perovskite TcCaO3 | r²SCAN | TDDFT absorption depth at 30.4 nm: 10.9 nm | TDDFT absorption depth at 58.4 nm: 7.9 nm | TDDFT reflectance at 30.4 nm: 2.34 % | TDDFT reflectance at 58.4 nm: 7.8 %
HgCu2SiTe3S (space group Cm) | r²SCAN | TDDFT absorption depth at 30.4 nm: 32.7 nm | TDDFT absorption depth at 58.4 nm: 24.3 nm | TDDFT reflectance at 30.4 nm: 0.18 % | TDDFT reflectance at 58.4 nm: 3.5 %
intermetallic Sc2OsAl (space group P4/mmm) | r²SCAN | TDDFT absorption depth at 30.4 nm: 9.1 nm | TDDFT absorption depth at 58.4 nm: 20.8 nm | TDDFT reflectance at 30.4 nm: 2.62 % | TDDFT reflectance at 58.4 nm: 4.2 %
Li2La2Si3 (lithium lanthanum silicide) (space group Cmcm) | r²SCAN | TDDFT absorption depth at 30.4 nm: 76.4 nm | TDDFT absorption depth at 58.4 nm: 18.8 nm | TDDFT reflectance at 30.4 nm: 0.50 % | TDDFT reflectance at 58.4 nm: 2 % | attenuation length at λ = 30.4 nm normalized to its value at λ = 58.4 nm: 4.1
Cu3Nb2O8 (copper niobium oxide) (space group P-1) | r²SCAN | TDDFT absorption depth at 30.4 nm: 11.6 nm | TDDFT absorption depth at 58.4 nm: 9.3 nm | TDDFT reflectance at 30.4 nm: 1.2 % | TDDFT reflectance at 58.4 nm: 6.6 %
LiScS2 (space group R-3m) | r²SCAN | TDDFT absorption depth at 30.4 nm: 21.1 nm | TDDFT absorption depth at 58.4 nm: 16.9 nm | TDDFT reflectance at 30.4 nm: 0.50 % | TDDFT reflectance at 58.4 nm: 10.9 %
IrV3O9 (space group C2/c) | r²SCAN | TDDFT absorption depth at 30.4 nm: 20.1 nm | TDDFT absorption depth at 58.4 nm: 13.8 nm | TDDFT reflectance at 30.4 nm: 0.45 % | TDDFT reflectance at 58.4 nm: 2.99 %
ordered HfGe0.5Si1.5 (space group C222_1) | r²SCAN | TDDFT absorption depth at 30.4 nm: 13.0 nm | TDDFT absorption depth at 58.4 nm: 61.0 nm | TDDFT reflectance at 30.4 nm: 0.92 % | TDDFT reflectance at 58.4 nm: 11.1 %
RuLuSr2O6 double perovskite | r²SCAN | TDDFT absorption depth at 30.4 nm: 10.8 nm | TDDFT absorption depth at 58.4 nm: 10.7 nm | TDDFT reflectance at 30.4 nm: 2.81 % | TDDFT reflectance at 58.4 nm: 4.34 %
intermetallic GdNbRu2 (space group P4/mmm) | r²SCAN | TDDFT absorption depth at 30.4 nm: 9.4 nm | TDDFT absorption depth at 58.4 nm: 8.0 nm | TDDFT reflectance at 30.4 nm: 3.11 % | TDDFT reflectance at 58.4 nm: 9.3 %
MgAl2Si2 (magnesium aluminum silicide) (space group P-3m1) | r²SCAN | TDDFT absorption depth at 30.4 nm: 487.1 nm | TDDFT absorption depth at 58.4 nm: 193.2 nm | TDDFT reflectance at 30.4 nm: 0.09 % | TDDFT reflectance at 58.4 nm: 2.8 % | attenuation length at λ = 30.4 nm normalized to its value at λ = 58.4 nm: 2.5
Y4MnSe7 (yttrium manganese selenide) (space group Cm) | r²SCAN | TDDFT absorption depth at 30.4 nm: 30.1 nm | TDDFT absorption depth at 58.4 nm: 27.1 nm | TDDFT reflectance at 30.4 nm: 0.78 % | TDDFT reflectance at 58.4 nm: 3.9 %
τ-AlMn | r²SCAN | TDDFT absorption depth at 30.4 nm: 43.1 nm | TDDFT absorption depth at 58.4 nm: 21.7 nm | TDDFT reflectance at 30.4 nm: 0.19 % | TDDFT reflectance at 58.4 nm: 7 %
MgSi23 (magnesium silicide) (space group Pm-3n) | r²SCAN | TDDFT absorption depth at 30.4 nm: 367.1 nm | TDDFT absorption depth at 58.4 nm: 73.8 nm | TDDFT reflectance at 30.4 nm: 0.13 % | TDDFT reflectance at 58.4 nm: 3.8 % | attenuation length at λ = 30.4 nm normalized to its value at λ = 58.4 nm: 5.0
MgCr2V2S8 (magnesium chromium vanadium sulfide) (space group Imm2) | r²SCAN | TDDFT absorption depth at 30.4 nm: 110.1 nm | TDDFT absorption depth at 58.4 nm: 11.9 nm | TDDFT reflectance at 30.4 nm: 0.11 % | TDDFT reflectance at 58.4 nm: 17.2 %
Mg3Rh4Al (space group Im-3m) | r²SCAN | TDDFT absorption depth at 30.4 nm: 23.0 nm | TDDFT absorption depth at 58.4 nm: 8.9 nm | TDDFT reflectance at 30.4 nm: 0.58 % | TDDFT reflectance at 58.4 nm: 9.3 %
Y5BS4 (space group I4/m) | r²SCAN | TDDFT absorption depth at 30.4 nm: 18.1 nm | TDDFT absorption depth at 58.4 nm: 25.1 nm | TDDFT reflectance at 30.4 nm: 1.77 % | TDDFT reflectance at 58.4 nm: 3.98 %
Mg3WN4 (magnesium tungsten nitride) (space group Pmn2_1) | r²SCAN | TDDFT absorption depth at 30.4 nm: 44.1 nm | TDDFT absorption depth at 58.4 nm: 15.4 nm | TDDFT reflectance at 30.4 nm: 0.20 % | TDDFT reflectance at 58.4 nm: 5.65 %
beta-Sn | r²SCAN | TDDFT absorption depth at 30.4 nm: 33.5 nm | TDDFT absorption depth at 58.4 nm: 165.8 nm | TDDFT reflectance at 30.4 nm: 0.14 % | TDDFT reflectance at 58.4 nm: 0.10 %
CsAg6Cl12 (cesium silver chloride) (space group R-3) | r²SCAN | TDDFT absorption depth at 30.4 nm: 34.1 nm | TDDFT absorption depth at 58.4 nm: 9.9 nm | TDDFT reflectance at 30.4 nm: 0.42 % | TDDFT reflectance at 58.4 nm: 8.7 % | attenuation length at λ = 30.4 nm normalized to its value at λ = 58.4 nm: 3.4
Ag6OsCl12 (silver osmium chloride) (space group R-3) | r²SCAN | TDDFT absorption depth at 30.4 nm: 31.9 nm | TDDFT absorption depth at 58.4 nm: 10.3 nm | TDDFT reflectance at 30.4 nm: 0.44 % | TDDFT reflectance at 58.4 nm: 7.8 % | attenuation length at λ = 30.4 nm normalized to its value at λ = 58.4 nm: 3.1
GdCrB4 (gadolinium chromium boride) (space group Pbam) | r²SCAN | TDDFT absorption depth at 30.4 nm: 25.3 nm | TDDFT absorption depth at 58.4 nm: 10.1 nm | TDDFT reflectance at 30.4 nm: 1.46 % | TDDFT reflectance at 58.4 nm: 14.9 %
Ba2MnTe3 (barium manganese telluride) (space group Pnma) | r²SCAN | TDDFT absorption depth at 30.4 nm: 65.7 nm | TDDFT absorption depth at 58.4 nm: 13.0 nm | TDDFT reflectance at 30.4 nm: 0.15 % | TDDFT reflectance at 58.4 nm: 5.2 %
FeSi-type OsSi (space group P2_13) | r²SCAN | TDDFT absorption depth at 30.4 nm: 24.2 nm | TDDFT absorption depth at 58.4 nm: 6.8 nm | TDDFT reflectance at 30.4 nm: 1.23 % | TDDFT reflectance at 58.4 nm: 39.9 %
Fe3ZnCa4Si8O24 (space group P2) | r²SCAN | TDDFT absorption depth at 30.4 nm: 15.2 nm | TDDFT absorption depth at 58.4 nm: 7.0 nm | TDDFT reflectance at 30.4 nm: 1.76 % | TDDFT reflectance at 58.4 nm: 12.7 %
Ca3GeN (space group Pm-3m) | r²SCAN | TDDFT absorption depth at 30.4 nm: 15.6 nm | TDDFT absorption depth at 58.4 nm: 44.3 nm | TDDFT reflectance at 30.4 nm: 1.74 % | TDDFT reflectance at 58.4 nm: 0.30 %
Cu2FeSiS4 (space group Pmn21) | r²SCAN | TDDFT absorption depth at 30.4 nm: 56.5 nm | TDDFT absorption depth at 58.4 nm: 14.3 nm | TDDFT reflectance at 30.4 nm: 0.28 % | TDDFT reflectance at 58.4 nm: 11.0 %
Ba3IrO7 (barium iridium oxide) (space group P4/mbm) | r²SCAN | TDDFT absorption depth at 30.4 nm: 23.6 nm | TDDFT absorption depth at 58.4 nm: 5.3 nm | TDDFT reflectance at 30.4 nm: 1.28 % | TDDFT reflectance at 58.4 nm: 14.2 %
MnP-type PdGe (space group Pnma) | r²SCAN | TDDFT absorption depth at 30.4 nm: 16.0 nm | TDDFT absorption depth at 58.4 nm: 12.1 nm | TDDFT reflectance at 30.4 nm: 0.72 % | TDDFT reflectance at 58.4 nm: 8.5 %
CrIrO4 (chromium iridium oxide) (space group Cmmm) | r²SCAN | TDDFT absorption depth at 30.4 nm: 13.7 nm | TDDFT absorption depth at 58.4 nm: 6.2 nm | TDDFT reflectance at 30.4 nm: 1.43 % | TDDFT reflectance at 58.4 nm: 13.4 %
InCr4S8 (indium chromium sulfide) (space group F-43m) | r²SCAN | TDDFT absorption depth at 30.4 nm: 82.4 nm | TDDFT absorption depth at 58.4 nm: 11.9 nm | TDDFT reflectance at 30.4 nm: 0.14 % | TDDFT reflectance at 58.4 nm: 13.6 %
CaC6 (calcium carbide) (space group P6_3/mmc) | r²SCAN | TDDFT absorption depth at 30.4 nm: 20.0 nm | TDDFT absorption depth at 58.4 nm: 7.3 nm | TDDFT reflectance at 30.4 nm: 2.42 % | TDDFT reflectance at 58.4 nm: 16.4 %